Calculated properties

According to harmonic transition-state theory on RPBE//rev-vdW-DF2, the elementary step CH₃OH* → CH₃* + OH* on Mo(110) at an I precoverage of 6.2 nm⁻² (1.12 nm² cell) (remark: only an estimate, as no saddle converged; the reactant is unbound in this method, so this means little) has a log10 of the forward rate constant in s⁻¹ at 200 °C of 3.6, a log10 of the forward rate constant in s⁻¹ at 300 °C of 5.5 and a log10 of the forward rate constant in s⁻¹ at 400 °C of 6.8.
According to harmonic transition-state theory on r2SCAN+rVV10//rev-vdW-DF2, the elementary step RhCl(CO)₂* → RhCl(CO)* + CO* on Rh(111) at an Al precoverage of 11.9 nm⁻² (1.01 nm² cell) (remark: the same calculation in rev-vdW-DF2 missed its lab check on clean surfaces' barriers; a bond is so stretched that an adsorbate may be little more than its pieces; an adsorbed state may be short-lived; it may split as it lands; the search may have missed a lower arrangement of the layer; the slab's lower magnetic state isn't used; may be too fast, as any rise to the separated fragments isn't counted) has a log10 of the forward rate constant in s⁻¹ at 200 °C of 5.5, a log10 of the forward rate constant in s⁻¹ at 300 °C of 6.8 and a log10 of the forward rate constant in s⁻¹ at 400 °C of 7.7.